At the RPBE level, Hf2TiSnO8 in Cm shows a mixing enthalpy with respect to C2/m HfTiO4 and C2/m HfSnO4 of 12.32 meV/atom.